First-principles data

triclinic Zn7Be5Si6O24 (P1) was studied in HSE06, where its calculated energy band gap equals 5.8 eV.
Within HSE06, monoclinic Ba7Ir6O19 (C2/m) is found to have a calculated energy band gap of 1.1 eV.
Within r2SCAN+rVV10, triclinic ZrAs2Se5 (P-1) is found to have a calculated energy band gap of 0.4 eV.
Within HSE06, orthorhombic K2BaMgI6 (Cmc2_1) is found to have a calculated energy band gap of 4.4 eV.
Within HSE06+D3, monoclinic Cd5InSb2As3 (Cc) is found to have a calculated energy band gap of 0.3 eV.
Within HSE06, monoclinic BiPa2S6 (C2/m) is found to have a calculated energy band gap of 0.0 eV.
Within HSE06, triclinic MgSO3·5H2O (P1) is found to have a calculated energy band gap of 6.2 eV.
triclinic BeB9O13(OH)3 (P1) was studied in r²SCAN, where its calculated energy band gap equals 8.3 eV.
cubic Mg3Sc2Si3O12 (Ia-3d) was studied in DD-r2SCANH, where its calculated energy band gap equals 8.2 eV.
monoclinic Sc2TiSb2S8 (C2/m) was studied in HSE06+D3, where its calculated energy band gap equals 1.5 eV.
Within r2SCAN+rVV10, monoclinic Cs2SrSnI6 (P2_1/c) is found to have a calculated energy band gap of 3.0 eV.
Within r²SCAN, rhombohedral TiMo4Co3 (R-3m) is found to have a calculated energy band gap of 0.0 eV.
tetragonal TiFeAl2 (I4/mmm) was studied in HSE06, where its calculated energy band gap equals 0.0 eV.
Within HSE06, rhombohedral CeTh2P2N2 (R-3m) is found to have a calculated energy band gap of 1.6 eV.
Cu2PtMoO6 (C2) (no spin) was studied in r²SCAN, where its calculated energy band gap equals 1.1 eV.
CuF2·2H2O (Pna21) was studied in HSE06, where its calculated energy band gap equals 4.8 eV.